At the DFT-r2SCAN level, Ag$_5$Zr (space group P4/mmm, No. 123) shows a (ρλ)_c of 16.80 10⁻¹⁶ Ω m².
According to DFT-PBEsol, GeCu (space group P6$_3$/mmc, No. 194) has a (ρλ)_c of 8.680 10⁻¹⁶ Ω m².
According to DFT-PBEsol, La3Zn2Sn (space group P4/mmm) (on the lattice of La3Zn2Al) has a (ρλ)_c of 16.99 10⁻¹⁶ Ω m².
At the DFT-PBEsol level, RuLaGe$_3$ (space group I4mm, No. 107) shows a (ρλ)_c of 12.51 10⁻¹⁶ Ω m².